Calculated properties

one tantalum atom on an unsupported 1T-phase HfSe2 monolayer with one selenium vacancy on the upper side was studied in rev-vdW-DF2 on r²SCAN+rVV10 geometries (remark: not checked against measurements; may not be converged), where its permeation barrier through the sheet from the upper side, relative to the adsorption site where the atom lands equals 1.23 eV and its energy barrier for penetration through the sheet from below, measured from the landing site equals 1.62 eV.

Within r²SCAN+rVV10, one Cr atom on free-standing graphene with a single C vacancy (remark: not checked against measurements; leaving the opening costs more) is found to have an out-of-plane migration barrier through the layer from the landing site of 3.30 eV.

single V atom on freestanding h-BN monolayer with a 21.8° tilt grain boundary of pentagon-heptagon (5-7) pairs containing B-B bonds was studied in r²SCAN+rVV10 (remark: not checked against measurements; assumes that the spin changes freely), where its permeation barrier through the sheet from the upper side, relative to the adsorption site where the atom lands equals 2.24 eV and its energy barrier for penetration through the sheet from below, measured from the landing site equals 2.07 eV.

one Pt atom on free-standing pristine monolayer 1H-TaS2 was studied in RPBE on rev-vdW-DF2 geometries (remark: not checked against measurements), where its out-of-plane migration barrier through the layer from the landing site equals 2.49 eV and its cross-layer diffusion barrier from the global-minimum site equals 2.40 eV.

Within RPBE on rev-vdW-DF2 geometries, one Sn atom on free-standing monolayer 1H-NbS2 with two S vacancies, one in each face and as close as they can be (remark: not checked against measurements) is found to have an out-of-plane migration barrier through the layer from the landing site of 2.11 eV.

Within rev-vdW-DF2 on r²SCAN+rVV10 geometries, one Mo atom on free-standing monolayer 1H-WS2 with two neighbouring empty S columns (remark: not checked against measurements; leaving the opening costs more) is found to have an out-of-plane migration barrier through the layer from the landing site of 2.10 eV and a cross-layer diffusion barrier from the global-minimum site of 2.20 eV.

Within HSE06+rVV10 on r²SCAN+rVV10 geometries, one rhodium atom on free-standing graphene with a single carbon vacancy whose 3 rim atoms are replaced by nitrogen (remark: not checked against measurements; assumes that the spin changes freely; leaving the opening costs more) is found to have an out-of-plane migration barrier through the layer from the landing site of 2.94 eV.

one Cu atom on free-standing monolayer 1H-MoS2 with O in place of both S atoms of one column was studied in HSE06+rVV10 on r²SCAN+rVV10 geometries (remark: not checked against measurements), where its out-of-plane migration barrier through the layer from the landing site equals 3.81 eV.

single Hf atom on free-standing ML 1T-PtS2 with a top-bottom S vacancy pair at the shortest possible separation was studied in rev-vdW-DF2 on r²SCAN+rVV10 geometries (remark: not checked against measurements; may not be converged; the empty opening is metastable; a trap on the path costs more to leave; leaving the opening costs more), where its out-of-plane migration barrier through the layer from the landing site equals 0.17 eV.

single V adatom on a free-standing pristine GaS monolayer was studied in HSE06+rVV10 on r²SCAN+rVV10 geometries (remark: not checked against measurements; a trap on the path costs more to leave; assumes that the spin changes freely), where its out-of-plane migration barrier through the layer from the landing site equals 0.78 eV.

single Mo atom on free-standing ML 1H-TaS2 with one empty S column was studied in RPBE on rev-vdW-DF2 geometries (remark: not checked against measurements), where its out-of-plane migration barrier through the layer from the landing site equals 2.51 eV.

isolated Ag atom on free-standing monolayer 1H-MoS2 containing a tilt grain boundary of misorientation angle 21.8° made of 5- and 7-membered rings with Mo-Mo homoelemental bonds was studied in RPBE on r²SCAN+rVV10 geometries (remark: not checked against measurements), where its out-of-plane migration barrier through the layer from the landing site equals 3.07 eV.

Within RPBE on r²SCAN+rVV10 geometries, one Rh adatom on free-standing monolayer 1H-MoS2 with two S vacancies, one per face at the closest possible separation, under 6% biaxial tensile strain (remark: not checked against measurements; assumes that the spin changes freely; leaving the opening costs more) is found to have an out-of-plane migration barrier through the layer from the landing site of 0.46 eV.

W/1H-WS2 monolayer with one upper-face S monovacancy (one W atom, no substrate) was studied in HSE06+rVV10 on r²SCAN+rVV10 geometries (remark: not checked against measurements; from below, a trap on the path costs more to leave; assumes that the spin changes freely), where its permeation barrier through the sheet from the upper side, relative to the adsorption site where the atom lands equals 4.08 eV and its energy barrier for penetration through the sheet from below, measured from the landing site equals 2.49 eV.

one Mn atom on free-standing monolayer 1T-HfS2 with two S vacancies, one in each face and as close as they can be was studied in HSE06+rVV10 on r²SCAN+rVV10 geometries (remark: not checked against measurements), where its out-of-plane migration barrier through the layer from the landing site equals 1.82 eV.

Within RPBE on r²SCAN+rVV10 geometries, single Ir atom on freestanding pristine monolayer 1H-MoSe2 (remark: not checked against measurements) is found to have an out-of-plane migration barrier through the layer from the landing site of 1.48 eV and a cross-layer diffusion barrier from the global-minimum site of 1.28 eV.

one Pb atom on free-standing pristine graphene was studied in r²SCAN+rVV10 (remark: not checked against measurements), where its out-of-plane migration barrier through the layer from the landing site equals 13.05 eV.

Within r²SCAN+rVV10 on rev-vdW-DF2 geometries, Sn adatom on free-standing 1L 1H-TaS2 with one V_Ta point defect (remark: not checked against measurements; a trap on the path costs more to leave; leaving the opening costs more; noisy, as this method makes the sheet falsely magnetic) is found to have an out-of-plane migration barrier through the layer from the landing site of 0.42 eV.

one Ag atom on a free-standing 1H-WS2 sheet with a WS3 vacancy complex cut from the top side, three S neighbours of the missing W being absent was studied in rev-vdW-DF2 on r²SCAN+rVV10 geometries (remark: not checked against measurements; leaving the opening costs more), where its permeation barrier through the sheet from the upper side, relative to the adsorption site where the atom lands equals 0.44 eV and its energy barrier for penetration through the sheet from below, measured from the landing site equals 0.40 eV.

one Mn atom on free-standing monolayer h-BN with a divacancy was studied in HSE06+rVV10 on r²SCAN+rVV10 geometries (remark: not checked against measurements; leaving the opening costs more), where its out-of-plane migration barrier through the layer from the landing site equals 0.04 eV.

Within rev-vdW-DF2 on r²SCAN+rVV10 geometries, single Ti adatom on a free-standing pristine GaSe monolayer (remark: not checked against measurements; a trap on the path costs more to leave; the highest hop lies on one face, not in the crossing; this method shows no barrier at that structure) is found to have an out-of-plane migration barrier through the layer from the landing site of -0.02 eV.

one Ir atom on free-standing monolayer 1H-MoS2 with two S vacancies, one in each face and as close as they can be was studied in r²SCAN+rVV10 (remark: not checked against measurements; leaving the opening costs more), where its out-of-plane migration barrier through the layer from the landing site equals 1.80 eV.

a single Cr adatom on free-standing monolayer h-BN with one B monovacancy under 6% biaxial tensile strain was studied in rev-vdW-DF2 on r²SCAN+rVV10 geometries (remark: not checked against measurements; leaving the opening costs more), where its out-of-plane migration barrier through the layer from the landing site equals 0.30 eV.

Within r²SCAN+rVV10, Sn/1H-MoS2 monolayer with one upper-face S monovacancy (one Sn atom, no substrate) (remark: not checked against measurements; assumes that the spin changes freely) is found to have a permeation barrier through the sheet from the upper side, relative to the adsorption site where the atom lands of 7.13 eV and an energy barrier for penetration through the sheet from below, measured from the landing site of 5.36 eV.

Within r²SCAN+rVV10, one Bi atom on free-standing monolayer GaS with one S vacancy in the upper face (remark: not checked against measurements; may not be converged) is found to have a permeation barrier through the sheet from the upper side, relative to the adsorption site where the atom lands of 4.53 eV and an energy barrier for penetration through the sheet from below, measured from the landing site of 2.20 eV.

Within HSE06+rVV10 on r²SCAN+rVV10 geometries, Pt adatom on free-standing 1L 1H-WSe2 with one V_W point defect (remark: not checked against measurements; leaving the opening costs more) is found to have a permeation barrier through the sheet from the upper side, relative to the adsorption site where the atom lands of 0.15 eV and an energy barrier for penetration through the sheet from below, measured from the landing site of 0.15 eV.

one Ag atom on free-standing graphene with a divacancy was studied in r²SCAN+rVV10 (remark: not checked against measurements; a trap on the path costs more to leave; leaving the opening costs more), where its out-of-plane migration barrier through the layer from the landing site equals 0.10 eV.

Within RPBE on r²SCAN+rVV10 geometries, single K atom on free-standing ML 1T-ZrS2 with a top-bottom S vacancy pair at the shortest possible separation (remark: not checked against measurements; the empty opening is metastable) is found to have an out-of-plane migration barrier through the layer from the landing site of 2.10 eV and a cross-layer diffusion barrier from the global-minimum site of 2.58 eV.

Ir/1H-WSe2 monolayer with one upper-face Se monovacancy (one Ir atom, no substrate) was studied in RPBE on r²SCAN+rVV10 geometries (remark: not checked against measurements; from below, a trap on the path costs more to leave), where its permeation barrier through the sheet from the upper side, relative to the adsorption site where the atom lands equals 3.16 eV and its energy barrier for penetration through the sheet from below, measured from the landing site equals 0.32 eV.

one Al atom adsorbed on 4% biaxially tensile-strained free-standing pristine monolayer 1H-MoS2 was studied in rev-vdW-DF2 on r²SCAN+rVV10 geometries (remark: not checked against measurements), where its out-of-plane migration barrier through the layer from the landing site equals 2.40 eV.

Within RPBE on r²SCAN+rVV10 geometries, one Ti atom on free-standing graphene with a single C vacancy, at 2% biaxial tension (remark: not checked against measurements; leaving the opening costs more) is found to have an out-of-plane migration barrier through the layer from the landing site of 3.53 eV.

Within r²SCAN+rVV10, one Al atom on free-standing pristine monolayer 1H-WS2 (remark: not checked against measurements) is found to have an out-of-plane migration barrier through the layer from the landing site of 4.20 eV.